Computed values

- Sr2NF (Fd-3m, #227), vacancy on the N sublattice: DD-RSH-CAM (3+/2+) CTL above the VBM 0.43 eV, (3+/2+) CTL below the CBM 2.86 eV